Computed values

monoclinic GeSiN₂O [Cm, monoclinic], -0.8% isotropic strain within the (100) plane by GGA-PBE => average volume per atom 13.1 Å^3/atom
trigonal LiAgB₂Si₂ [P3̄m1, trigonal], P = 3 GPa by GGA-PBE => change in cell volume -3.769 %
hexagonal CdIn₂SiO₆ [P6̄m2, hexagonal] by MACE-MPA-0 (machine-learned potential) => average volume per atom 13.4 Å^3/atom
NbZrO4 [P4/mmm], +3.6% uniaxial strain along [110], other dimensions held by GGA-PBEsol => average distance from each atom to its closest neighbor 2.183 Å, min. O–1NN distance 2.177 Å, maximum first-shell O–neighbour separation r_max 2.602 Å
tetragonal Pb₂TiSnO₆ [I4/m, tetragonal], P = 8 GPa by GGA-PBEsol => calculated bandgap energy 2.33 eV
HfSSe, sheet, uniaxial Δa/a0 = +3.2%, with a the shortest lattice vector by MACE-MPA-0 (machine-learned potential) (remark: without LO-TO splitting) => highest optical phonon frequency at Γ 283 1/cm
cubic MgLa₂S₄ [Fd3̄m, cubic], P = 4.5 GPa by GGA-PBEsol (remark: without LO-TO splitting) => highest optical phonon frequency at Γ 328 1/cm
Mg2STe [P3m1], -2.4% biaxial strain in the (11-20) plane by PET-OMAD-S (machine-learned potential) => average volume per atom 26.9 Å^3/atom
Ti4CdSnC2 [P-6m2] by SevenNet-l3i5 (machine-learned potential) => bulk modulus K 118 GPa
PbBi2Te4 [I-4m2], at 6 GPa by GGA-PBEsol => change in cell volume -11.01 %
YCI, sheet, +1.2% biaxial strain in its plane by GGA-PBE => near-Fermi-level density of states (DOS, window half-width ≈ 0.2 eV) 0.303 states/eV per atom, energy difference ΔE with respect to the unstrained lattice 1.777 meV per atom, avg. in-plane σ2D (tension > 0) 1.064 N/m
trigonal Zn₆SeS₂Te₃ [P31m, trigonal] by GGA-PBE => enthalpy of formation -0.57 eV per atom
monoclinic Ge₄SSe₂Te [Pm, monoclinic] by SCAN => direction-averaged hole mass mh (harmonic mean) 1.020 m_0
monoclinic Na₆LiAgS₄ [C2/m, monoclinic] by GGA-PBEsol => calculated smallest direct gap 2.560 eV
trigonal ordered Sn₀.₅Si₀.₅C [P3m1, trigonal] by GGA-PBE => a-axis length 3.348 Å, lattice parameter c 11.02 Å, density ρ 5.302 g/cm³, average distance from each atom to its closest neighbor 1.985 Å
trigonal Sr₂VSnS₆ [P3̄m1, trigonal], P = 4.5 GPa by GGA-PBE => near-Fermi-level density of states (DOS, window half-width ≈ 0.2 eV) 0.301 states/eV per atom, spin polarization near the Fermi level 90.35 %, maximum site-projected spin moment 1.068 μ_B
MoWS4, sheet, +4.5% uniaxial strain in its plane, at right angles to a shortest lattice vector, other dimensions held by GGA-PBE => conduction band minimum below the vacuum level 4.48 eV
trigonal Hf₂ZrS₃Se₃ [P3m1, trigonal], -1.5% isotropic strain within the (0001) plane by rev-vdW-DF2 => average volume per atom 23.0 Å^3/atom
Nb3SnSe2S6, sheet, +3% biaxial strain in its plane by GGA-PBEsol => vacuum work function 5.43 eV
monoclinic CuCo₂Ni₃ [C2/m, monoclinic] by MACE-MPA-0 (machine-learned potential) => enthalpy of formation 0.04 eV per atom
MnTe2 [Pa-3] by rev-vdW-DF2 => net magnetization 1.00 μB per atom
monoclinic WN (tungsten mononitride) [C2/m, monoclinic] by GGA-PBE => near-Fermi-level density of states (DOS, window half-width ≈ 0.2 eV) 0.198 states/eV per atom, average Fermi velocity 6.180 10⁵ m/s
tetragonal In₂GaAlP₄ [P4̄m2, tetragonal], lattice parameters set to In₂GaAlAs₄ values by GGA-PBE => electron band mass 0.04 m_0
VSnSe2S2 [P3m1], -3% uniaxial strain along [1-100] by LDA => net magnetization 0.18 μB per atom